YbCu4Al8 (I4/mmm) | r2SCAN | Al 3p electron count per atom (filled states): 2.3 | centroid of the occupied Al 3p PDOS (E_F = 0): -4.33 eV